Simulation summary

| compound | symmetry | system | theory | remark | result |
|---|---|---|---|---|---|
| diamond-cubic Ge | Fd-3m | Si on Ge's site, at the measured lattice, charge 0, Td symmetry | HSE | - | mean distance from Si to 4 Ge neighbours (for the defect's Si, 64-site cell, one k-point) 2.408 Å |
| β-silicon nitride | - | silicon–vacancy defect pair (Si_N–V_N), first N site 3-coordinate by Si, mean 1.73 Å, second N site 3-coordinate by Si, mean 1.74 Å, spin-only moments 0 μB (charge +2) and 1 μB (charge +1), charge +1 in a higher-lying local minimum | HSE | - | transition level above valence band (+2/+1) 2.82 eV; transition level below conduction band (+2/+1) 2.94 eV |
| ruthenium | P6_3/mmc, #194 | Cd substituting for Ru at the (10-11) coherent twin boundary | r²SCAN | not checked against measurements | segregation energy (on the tighter site in the fault plane, negative if bound) -0.037 eV; segregation energy (on the lowest site near the fault, negative if bound) -0.252 eV |
| alpha-alumina | - | carbon in an interstitial position, charge +1, spin 1/2, about C1 symmetry, nucleus: Al with 6 O at 1.82 to 2.11 Å, 2.77 Å from the atom with the most spin | HSE | this charge is never the stable one; the isotropic part lacks core polarization | principal ²⁷Al hyperfine value (smallest in size) 26.8 MHz; principal ²⁷Al hyperfine value (middle in size) 27.2 MHz; principal ²⁷Al hyperfine value (largest in size) 32.5 MHz |
| amorphous InGaZnO4 of low density (5.53 g/cm³) | - | O atom (bonded to 3 In and 1 Ga; 3.44 Å from the defect) at an O vacancy (charge +2; the missing O was bonded to 3 In; nearest metals In at 2.3 Å, In at 2.4 Å, In at 3.0 Å, Ga at 3.5 Å and In at 3.6 Å) | r²SCAN | such values missed their lab check; a learned potential made the glass; includes a lasting rearrangement of the glass | quadrupole coupling C_Q of ¹⁷O -2.95 MHz; field-gradient asymmetry η 0.63 |
| Si(100)-(2×1), with one H on each dimer atom | - | inhibitor layer of aniline (bound by aniline → C6H6N* + H*, opening a bond of the surface), 1.18 nm² cell | ωB97M-V//r2SCAN+rVV10 | r2SCAN+rVV10 missed its lab check on layers' densities and losses; this layer may not form | reaction energy per added molecule (from 0 to 0.8 per nm²) -0.77 eV; reaction energy per added molecule (from 0.8 to 1.7 per nm²) -1.19 eV; reaction energy per added molecule (from 1.7 to 2.5 per nm²) -0.65 eV; reaction energy per added molecule (from 2.5 to 3.4 per nm²) -0.74 eV |
| amorphous InGaZnO_x (In/Ga/Zn molar ratio 2/2/1) | - | In atom (bonded to 5 O at 2.08 to 2.28 Å), melt-quench model no. 1, without defects | r2SCAN with semicore states | such values missed their lab check, which had only other elements; a learned potential made the glass | quadrupole coupling C_Q of ¹¹⁵In -277 MHz |
| substitutional boron impurity on a host site 4.6 Å below the stepped (211) face of iridium | - | optimized geometry has B off its nominal site | rev-vdW-DF2 | - | height of B above the clean surface's top atoms -5.59 Å; displacement of B from the lattice site 1.21 Å; distance from B to the nearest Ir 2.07 Å; Bader charge of B 0.42 e; largest displacement of a host atom 0.06 Å |
| Sn-decorated Σ3 (111)[1-10] STGB of BCC Mo | - | solute concentration per unit boundary area: 1.45 nm⁻² | r²SCAN | this method missed its lab check | segregation energy from its most stable site in bulk Mo (negative if bound) (most stable site) -1.13 eV |
| amorphous SiO2 with 4.1 OH per nm² | - | Mo(CO)6 adsorbed on a full inhibitor layer of benzotriazole (bound by benzotriazole + OH* → C6H4N3* + H2O; 2.1 per nm²), less one molecule per cell,, 1.45 nm² cell, gas at 10 Pa | transition-state theory on HSE06-D3(BJ)//r2SCAN+rVV10 | not checked against measurements; one patch of a glass that a learned potential made; the reference layer relaxed to a lower form; the slab has a lower form; with estimated vibrations | log10 of the equilibrium fractional coverage by the intact molecule, ignoring reactions (250 °C) -7.0 |
| titanium monosilicide | Pnma, #62 | 0.2 atomic percent excess titanium | PBEsol + transition-state theory with r2SCAN vibrations | the same calculation in r2SCAN missed its lab check on diffusion in compounds; leaves out a mechanism that could be faster; a lower path may exist | Arrhenius activation energy at 300 °C of the net-transport (not tracer) diffusivity of whole formula units (along c) 3.56 eV; log10 of the net-transport (not tracer) diffusivity of whole formula units in cm²/s at 100 °C (along c) -50.4; log10 of the net-transport (not tracer) diffusivity of whole formula units in cm²/s at 300 °C (along c) -33.6; log10 of the net-transport (not tracer) diffusivity of whole formula units in cm²/s at 400 °C (along c) -29.0 |
| perovskite-phase CaTiO3 with 1 scandium and 1 tantalum co-substituted for titanium in every 8 formula units | - | lowest-energy configuration found, zero stress, space group P1, pseudocubic axes a ≤ b ≤ c, single-domain response at 0 K and constant strain | GGA-PBEsol | the same calculation in r2SCAN+rVV10 missed its lab check; seems to include a switch that may be irreversible; the cell is polar, so this may be a frozen ferroelectric's response; r2SCAN+rVV10 overestimates undoped CaTiO3's permittivity | permittivity between fields of ±1 MV/cm (along b) 153; polarization induced by 1 MV/cm (along b, in the stiffer sense) 12.58 μC/cm²; energy density stored at 1 MV/cm (along b, in the stiffer sense) 4.67 J/cm³; polarization induced by 1 MV/cm (along b, in the softer sense) 14.29 μC/cm²; energy density stored at 1 MV/cm (along b, in the softer sense) 1.77 J/cm³ |
| gallium nitride | - | copper substitutional on gallium, charge 0, spin 1, about Cs symmetry, nucleus: Ga with 4 N at 1.94 to 1.95 Å, 3.23 Å from the atom with the most spin, mean of 2 alike | HSE | the isotropic part lacks core polarization | isotropic ⁶⁹Ga hyperfine coupling a -25.0 MHz; axial ⁶⁹Ga hyperfine coupling b (A∥ = a + 2b) -0.61 MHz |
| gas-phase reaction PhMe → cyclo[C(CH2)CHCHCHCHCH] + H | - | - | RPBE//PBE0-D3(BJ) | - | reaction enthalpy at 298 K 346.6 kJ/mol |
| amorphous Si2N2O (1.7 NH2/nm², 3.4 OH/nm², 3.4 NH/nm²) | - | reaction N-H* + PH3 → N-PH2* + H2, at a gas pressure of 10 Pa, in a 1.18 nm² simulation cell | transition-state theory on optB88-vdW//r2SCAN+rVV10 | r2SCAN+rVV10 missed its lab check on sticking probabilities; its edge-sharing tetrahedra may be unusually reactive; one patch of a glass that a learned potential made; the slab has a lower form | log10 of the net rate per site in s⁻¹, ignoring competing reactions (150 °C) -22.4; log10 of the net rate per site in s⁻¹, ignoring competing reactions (250 °C) -18.2; log10 of the net rate per site in s⁻¹, ignoring competing reactions (350 °C) -15.2; log10 of the net rate per site in s⁻¹, ignoring competing reactions (450 °C) -13.1 |
| (100) face of Si0.5Ge0.5, 2×1 reconstructed and covered with one hydrogen per dimer atom, after gaining 0.8 HF units per square nanometer | - | recoil ejection of GeH2 from the surface, kick along the outward normal to the group GeH2 as a whole, which has 1 Ge-Si and 1 Ge-Ge bonds to the surface and whose Ge lies 1.38 Å below the highest atom, 1.22 nm² cell at 0 K | r²SCAN | - | length of its Ge-Si bond to the surface (before the kick) 2.39 Å; length of its Ge-Ge bond to the surface (before the kick) 2.43 Å; mean Ge-H bond length within the group (before the kick) 1.54 Å; total Bader charge of the group (before the kick) -0.12 e |
| a 4-layer stack of InSe in AbbA BccB CbbC BaaB stacking | - | sites lettered from the bottom, anions in capitals | optB86b-vdW | not checked against measurements | lattice constant (fixed at the lone layer's) 4.022 Å; interlayer binding energy (per interface) 18.72 meV/Å²; electrostatic potential step (vacuum above minus below) -14.8 mV; out-of-plane 2D polarization (positive upward) -0.131 pC/m |
| hydroxylated monoclinic HfO2(-111), with 2.3 terminal OH and 2.3 bridging OH per nm² | - | reaction O-H* + Si(OEt)4 → O-Si(OEt)3* + EtOH (first ligand exchange), 1.31 nm² cell | r2SCAN+rVV10 | - | length of the new Si-O bond in the product 1.71 Å |
| gaseous SiCl2(NH2)2 | - | name: diaminodichlorosilane | ωB97M-V//ωB97X-D3(BJ) | not checked against measurements; the ion is at best metastable | adiabatic electron affinity -0.21 eV; anion vertical detachment energy 2.05 eV |
| V(001)/P4mm-PbTiO3(001)/V(001) junction in short circuit | - | 17 cation layers, TiO2-terminated, bcc V strained to match the film, abrupt interfaces, single domain | PBEsol on r2SCAN+rVV10 geometries | not checked against measurements; the electrode is strained by up to 7.9%; sensitive to the k-mesh; carriers spilled into the film in r2SCAN+rVV10, so barriers and fields reflect a pinned band edge, not the interface | out-of-plane electric field in the film (negative if it opposes the polarization) -0.9 MV/cm |
| the aqueous conversion of [Mg(C2H4NO2)(H2O)4]⁺ (octahedral, singlet, ligand bound by 1 amine N and 1 carboxyl O) to [Mg(C2H4NO2)(H2O)5]⁺ (octahedral, singlet, ligand bound by 1 carboxyl O) | - | balanced by liquid water; ligand, in any protonation state: glycinate | ωB97M-V/SMD//B3LYP-D4 with 12 explicit outer waters and a learned potential's vibrations | not checked against measurements; unsure by about 10 kJ/mol | standard Gibbs energy change at 25 °C 24.0 kJ/mol |
| adsorbed IrF6 on the Si-terminated (011) facet of IrSi (axes chosen so that b < a < c) | - | - | detailed balance with unit sticking on rev-vdW-DF2 | this method missed its lab check on binding energies | log10 of the desorption rate constant in s⁻¹ (200 °C) -29.9; log10 of the desorption rate constant in s⁻¹ (300 °C) -22.0; log10 of the desorption rate constant in s⁻¹ (400 °C) -16.4 |
| amorphous InGaZnO_x (In/Ga/Zn molar ratio 4/2/3) | - | O atom (bonded to 1 In, 1 Ga and 1 Zn; 2.55 Å from the defect) at an O vacancy (charge +2; the missing O was bonded to 1 In, 1 Ga and 1 Zn; nearest metals Zn at 2.0 Å, Ga at 2.5 Å, In at 2.5 Å, Zn at 3.2 Å and Ga at 3.6 Å) | r²SCAN | not checked against measurements; a learned potential made the glass; without the cell's charged background, about 0.2 eV higher per unit of positive charge; with the core hole its sign may differ | initial-state O 1s binding-energy shift (relative to its element's mean in the defect-free film) 0.16 eV; initial-state O 1s binding-energy shift (relative to the same atom without the defect) 0.40 eV |
| alpha-gallium oxide | - | silicon in an interstitial position, using elemental reference phases for the atomic chemical potentials | HSE | a lower state may be missing; not checked against measurements | formation energy with Fermi level in mid gap -2.56 eV; most stable charge with Fermi level in mid gap 4 e; formation energy with Fermi level at valence band top (charge +4) -11.84 eV |
| tetragonal strontium titanate | - | copper substitutional on titanium, charge -2, spin 1/2, about C1 symmetry, nucleus: Ti with 6 O at 1.86 to 2.06 Å, 3.84 Å from the atom with the most spin, mean of 2 alike | HSE | hardly checked against measurements for such a metal; some of the distortion may be the host's own | isotropic ⁴⁷Ti hyperfine coupling a -5.86 MHz; axial ⁴⁷Ti hyperfine coupling b (A∥ = a + 2b) -0.81 MHz |
| aqueous conversion of [RuO2(OH)(H2O)2]⁺ (trigonal bipyramidal, singlet) to [RuO2(OH)(H2O)2]⁺ (trigonal bipyramidal, triplet) | - | - | PBE0-D3(BJ)/SMD//B3LYP-D4 with no outer waters | not checked against measurements; a closed shell was kept, though an open one is lower | standard Gibbs energy change at 25 °C -7.2 kJ/mol |
| bond scission of adsorbed COOH that gives CO* and OH* on Si-terminated C54-type TiSi2(111) | - | - | RPBE//rev-vdW-DF2 | not checked against measurements | reaction energy (each species adsorbed separately) -1.19 eV |
| a-InGaO (In:Ga = 1:5) | - | O atom (bonded to 3 Ga; 3.75 Å from the defect) at interstitial H (charge +1; as a hydroxyl; nearest metals Ga at 2.3 Å, Ga at 2.4 Å, Ga at 2.5 Å, Ga at 2.8 Å and Ga at 3.4 Å) | HSE06 on r2SCAN geometries | such values missed their lab check; a learned potential made the glass; includes a lasting rearrangement of the glass | quadrupole coupling C_Q of ¹⁷O 6.31 MHz |
| the gas-phase reaction CH3Cl → CH3 + Cl | - | - | CCSD(T)//PBE0-D3(BJ) | - | reaction enthalpy at 298 K 342.1 kJ/mol |
| isolated O⁰–Ge⁰ atom pair | - | CM-frame energies, classical scattering off the repulsive wall of the lowest electronic state found | scalar-relativistic LDA | not checked against measurements | momentum-transfer cross section (at 100 eV) 2.37 Å²; momentum-transfer cross section (at 300 eV) 1.39 Å²; momentum-transfer cross section (at 1000 eV) 0.654 Å²; momentum-transfer cross section (at 3000 eV) 0.295 Å² |
| the reaction SiCl2N(CH3)2* → SiClN(CH3)2* + Cl* on Si-terminated hexagonal MoSi2(10-11) | - | - | rev-vdW-DF2 | this method missed its lab check | activation barrier from the adsorbed reactant 0.34 eV |
| third intermediate in the aqueous cleavage of the Si-N bond of Si(NH2)2F-NHSiH3 (a cluster model of silicon nitride) by water (helped by HF) | - | 3 further explicit waters, etchant at 1 mol/L, associative path; at this point: adduct | B3LYP-D4/C-PCM | - | Si-N distance (bond to the leaving group) 1.713 Å; Si-O distance (new bond) 1.667 Å; angle between the new bond and the bond to the leaving group 127 degrees |